DFT results

crystal & symmetry & functional & remark & heat of formation [eV atom⁻¹] & measured \\
\hline
KO3Cl & Pnma & PBE & doubtful: it includes the strain energy of another functional's geometry & -0.69 & KO3Cl (P21/m): formation enthalpy = -397.73 kJ/mol, or -0.82444 eV/atom (298.15 K) \\